DFT results

| Formula | Symmetry | Case | Functional | Remark | Hole mass (harmonic mean over directions) [m_e] |
|---|---|---|---|---|---|
| Li2GeMoO6 | R-3 | - | rSCAN | - | 1.970 |
| Sn5ZnO6 | P4mm | - | optB88-vdW | - | 1.401 |
| InS | - | sheet, -1.2% uniaxial strain along a shortest lattice vector | PBE+D3(BJ)+SOC | doubtful | 4.092 |
| GeC | #194 | - | DFT (PBE) | doubtful | 0.496 |